Simulation summary

Compound  System  Theory  Remark  Vibrational frequency in the harmonic approximation [cm⁻¹]
α-cristobalite SiO2(101) with 4.9 single silanols per nm²  band of the Si-O stretch of O bonded to Hf and Si (one mode per cell) at the reacting site after the step O-H* + Hf(MeCp)2Me(OMe) → O-Hf(MeCp)2(OMe)* + CH4, 1.6 nm² cell  PBEsol  such values missed their lab check in r2SCAN+rVV10; another conformer than in r2SCAN+rVV10; the product may have lower forms  1009